DFT results

interstitial O solute at the asymmetric 52.2° Σ75 (3 -4 0)/(2 -11 10) boundary in fcc Rh, site no. 116 of 164 in order of increasing energy from a machine-learning potential, 0.92 solutes per nm² by RPBE (remark: not checked against measurements) => segregation energy from its most stable site in bulk Rh (negative if bound) -0.38 eV